Computed values

HSE06 gives Li on Zn's site next to N on O's site in InGaZnO4 (P2/m) (with its cations ordered, on the O site with 2 Ga + 2 Zn neighbours at a mean 2.03 Å, net spin 1 μB at charge +3 and 2 μB at charge +2, in a metastable form at charge +3) (remark: it has rearranged away from the named sites; one charge is never the lowest (negative U); one charge would lose its carrier to a band; from an extrapolated curve; such values missed their lab check) a Franck–Condon relaxation energy in charge state +3 after a vertical transition from charge state +2 of 1.28 eV and a dimensionless Huang–Rhys coupling constant S for the defect relaxing in charge state +3 from its charge +2 geometry of 39.
r²SCAN gives interstitial N in 3C-SiC (F-43m) (net spin 1 μB at charge 0 and 0 μB at charge -1) (remark: one charge would lose its carrier to a band; from an extrapolated curve; such values missed their lab check) a Franck–Condon relaxation energy in charge state -1 after a vertical transition from charge state 0 of 0.97 eV and a dimensionless Huang–Rhys coupling constant S for the defect relaxing in charge state -1 from its charge 0 geometry of 16.
DD-r2SCAN predicts that a carbon–hafnium defect pair (C_Si–Hf_Si) in β-Si₃N₄ (#176) (N↑ − N↓ equivalent to 0 μB at q = -2 and 1 μB at q = -3) (remark: it has rearranged away from the named sites; such values missed their lab check) has a Franck–Condon relaxation energy in charge state -2 after a vertical transition from charge state -3 of 0.97 eV, a dimensionless Huang–Rhys coupling constant S for the defect relaxing in charge state -2 from its charge -3 geometry of 14, an effective mode energy in charge state -2, one-dimensional -2/-3 configuration coordinate of 64 meV, a Franck–Condon relaxation energy in charge state -3 after a vertical transition from charge state -2 of 0.90 eV, a dimensionless Huang–Rhys coupling constant S for the defect relaxing in charge state -3 from its charge -2 geometry of 13 and an effective mode energy in charge state -3, one-dimensional -2/-3 configuration coordinate of 63 meV.
DD-r2SCAN gives a cobalt substitutional on magnesium in MgO (#225) (spin magnetic moments of 0 and 1 μB in charge states +1 and 0, respectively, metastable in charge state 0) (remark: the spin is unsure; a lower electronic state was found; such values missed their lab check) a Franck–Condon relaxation energy in charge state +1 after a vertical transition from charge state 0 of 1.72 eV, a dimensionless Huang–Rhys coupling constant S for the defect relaxing in charge state +1 from its charge 0 geometry of 23, an effective mode energy in charge state +1, one-dimensional +1/0 configuration coordinate of 70 meV, a Franck–Condon relaxation energy in charge state 0 after a vertical transition from charge state +1 of 1.89 eV, a dimensionless Huang–Rhys coupling constant S for the defect relaxing in charge state 0 from its charge +1 geometry of 26 and an effective mode energy in charge state 0, one-dimensional +1/0 configuration coordinate of 70 meV.
HISS predicts that a hafnium substitutional on aluminum in wurtzite AlN (#186) (N↑ − N↓ equivalent to 1 μB at q = 0 and 2 μB at q = -1) (remark: the spin is unsure; such values missed their lab check) has a Franck–Condon relaxation energy in charge state 0 after a vertical transition from charge state -1 of 0.98 eV, a dimensionless Huang–Rhys coupling constant S for the defect relaxing in charge state 0 from its charge -1 geometry of 25, an effective mode energy in charge state 0, one-dimensional 0/-1 configuration coordinate of 34 meV, a Franck–Condon relaxation energy in charge state -1 after a vertical transition from charge state 0 of 0.85 eV, a dimensionless Huang–Rhys coupling constant S for the defect relaxing in charge state -1 from its charge 0 geometry of 21 and an effective mode energy in charge state -1, one-dimensional 0/-1 configuration coordinate of 34 meV.
HSE06 predicts that a gallium–hydrogen defect pair (Ga_Al–Hᵢ) in α-Al₂O₃ (spin magnetic moments of 0 and 1 μB in charge states +1 and 0, respectively, metastable in charge state 0) (remark: one charge is never the lowest (negative U); from an extrapolated curve; such values missed their lab check) has a Franck–Condon relaxation energy in charge state 0 after a vertical transition from charge state +1 of 1.75 eV and a dimensionless Huang–Rhys coupling constant S for the defect relaxing in charge state 0 from its charge +1 geometry of 31.
r²SCAN predicts that a germanium–vacancy defect pair (Ge_Ga–V_N) in wurtzite GaN (#186) (N↑ − N↓ equivalent to 1 μB at q = +1 and 0 μB at q = 0) (remark: such values missed their lab check) has a Franck–Condon relaxation energy in charge state +1 after a vertical transition from charge state 0 of 0.56 eV, a dimensionless Huang–Rhys coupling constant S for the defect relaxing in charge state +1 from its charge 0 geometry of 16, an effective mode energy in charge state +1, one-dimensional +1/0 configuration coordinate of 28 meV, a Franck–Condon relaxation energy in charge state 0 after a vertical transition from charge state +1 of 0.56 eV, a dimensionless Huang–Rhys coupling constant S for the defect relaxing in charge state 0 from its charge +1 geometry of 16 and an effective mode energy in charge state 0, one-dimensional +1/0 configuration coordinate of 29 meV.
HSE06 gives Mg on Ti's site in rutile TiO2 (P42/mnm) (net spin 0 μB at charge 0 and 1 μB at charge -1, in a metastable form at charge -1) (remark: the same atoms are lower as another defect; one charge is never the lowest (negative U); depends on the cell's size; such values missed their lab check) a Franck–Condon relaxation energy in charge state 0 after a vertical transition from charge state -1 of 0.95 eV, a dimensionless Huang–Rhys coupling constant S for the defect relaxing in charge state 0 from its charge -1 geometry of 17, an effective mode energy in charge state 0, one-dimensional 0/-1 configuration coordinate of 47 meV and an effective mode energy in charge state -1, one-dimensional 0/-1 configuration coordinate of 43 meV.